MnPt2Ni9 in #164; r²SCAN+rVV10 (remark: doubtful: it includes the strain energy of another functional's geometry); formation energy referenced to the Pm-3m phases of MnNi3 and PtNi3: -3.768 meV atom⁻¹